[TASK] O interstitial near the amorphous HfO2/monolayer WSe2 interface, 6.8 Å from interface 2 in a-HfO2, bonded to 3 Hf for q = 0 and to 3 Hf for q = -2 (remark: one site in one model; shallow levels aren't counted; its depth differs with its charge): energetically favored charge state across the whole bandgap of monolayer (ML) WSe2 = -2 e
[r²SCAN+rVV10] O dangling bond on a single Al with the O exchanged for Cl, near the interface of amorphous Al2O3 deposited on monolayer WSe2, within non-crystalline Al2O3, 1.2 Å from interface no. 2 (remark: one site in one model; shallow levels aren't counted; includes a wider rearrangement of the stack): energetically favored charge state across the whole bandgap of monolayer (ML) WSe2 = 0.00 e